r2SCAN+SOC gives Ru_{Ta} (site 1 of 3) in Ta3Nb2C2N3 (P3m1) (sublattice concentration 1/12) (remark: doubtful: it includes the strain energy of another functional's geometry) a substitution energy of 1.23 eV. HSE12 predicts that a (001)-oriented SrCoGe2O6 surface (C2/c) (film 5.3 angstroms in thickness) (remark: doubtful: the result may have an error that comes from the set-up or the analysis) has a largest spin moment on one atom of 2.674 μB. vdW-DF3-opt1 gives Se_{S}× in BaLaCuS2Se (Cmcm) (36 atoms per supercell, pure elements as reference) (remark: doubtful: it includes the strain energy of another functional's geometry) a formation energy of 0.41 eV. PBEsol gives a (11-20)-oriented BaThSb2 surface (R-3m) (film 9.2 angstroms in thickness) a calculated band gap of 0.47 eV.